{"formula": "Zn₂STe", "sg": "P3m1", "case": "under biaxial strain of -2.25% in the (112̄0) plane", "xc": "DFT (LDA)", "energy relative to the unstrained cell [meV/atom]": 8.807, "mean in-plane stress, positive in tension [GPa]": -2.705}
{"formula": "SnGeSi₂O₈", "sg": "P1", "case": "under biaxial strain of +1% in the (001) plane", "xc": "PET-MAD-S 1.6 (machine-learned potential)", "energy relative to the unstrained cell [meV/atom]": 0.324, "mean in-plane stress, positive in tension [GPa]": 0.338}
{"formula": "hexagonal Mg₂Ni", "case": "(101̄0) in-plane biaxial strain of +1.5%, no out-of-plane cell relaxation", "xc": "MACE-MPA-0 (machine-learned potential)", "energy relative to the unstrained cell [meV/atom]": 3.510, "mean in-plane stress, positive in tension [GPa]": 2.094}
{"formula": "hexagonal perovskite CsMgCl₃", "case": "(0001) in-plane biaxial strain of +1%, no out-of-plane cell relaxation", "xc": "PET-OMat-S+D3(BJ) (machine-learned potential)", "energy relative to the unstrained cell [meV/atom]": 0.687, "mean in-plane stress, positive in tension [GPa]": 0.382}